Formula; Space group; Case; Method; Remark; Highest Γ-point phonon frequency [1/cm]
Zn4TaPN6; Cm; on the lattice of Zn4AsPN6; MACE-MPA-0 (machine-learned potential); without LO-TO splitting; 859